Simulation summary

Crystal  Space group  Case  Functional  Remark  Result
V(100) slab  Im-3m  16.4 Å thick slab, relaxed (1×1) surface, cleaved between atomic layers 1.49 Å apart, V atom 1.31 Å below the topmost atom  DFT (r2SCAN)  r2SCAN probably overstates the clean faces' magnetism  outward displacement from the bulk site 0.02 Å; lateral displacement from the bulk site 0.00 Å; Bader charge -0.02 e; shortest V-V distance 2.484 Å; atomic magnetic moment 0.30 μB
RuO2(001) slab  P4_2/mnm  rutile-type structure, 15.5 Å slab, relaxed in the 1×1 cell, cut between atomic planes 1.55 Å apart, with Ru and O outermost on both sides, for the outermost O atom  DFT (r2SCAN)  -  outward displacement from the bulk site -0.08 Å; lateral displacement from the bulk site 0.11 Å; Bader charge -0.87 e; shortest O-Ru distance 1.826 Å
SrO(211) slab  Fm-3m  O atom 0.67 Å beneath the outermost atom of a relaxed 1×1 slab, Sr–O-terminated on both sides, thickness 15.8 Å, interlayer spacing 1.05 Å at the cleavage plane  DFT (r2SCAN)  may depend on the slab's thickness  outward displacement from the bulk site -0.21 Å; lateral displacement from the bulk site 0.04 Å; Bader charge -1.50 e; shortest O-Sr distance 2.247 Å
TiAl(100) slab  P4/mmm  L1_0 structure, 15.9 Å-thick slab, 1×1 cell, relaxed, cut at a 1.99 Å interplanar spacing, both surfaces Ti+Al-terminated, Ti site 1.94 Å beneath the topmost atom  DFT (r2SCAN)  r2SCAN probably overstates the clean faces' magnetism  outward displacement from the bulk site 0.03 Å; lateral displacement from the bulk site 0.00 Å; Bader charge 0.76 e; shortest Ti-Ti distance 2.763 Å; atomic magnetic moment 0.39 μB